DFT results

Ag3Cd2GeO6 in #12 | DFT (r2SCAN) | net magnetization 0.00 μB/atom
Cu3NiSe4 in #215 | DFT (r2SCAN) | mean atomic volume 20.5 Å^3/atom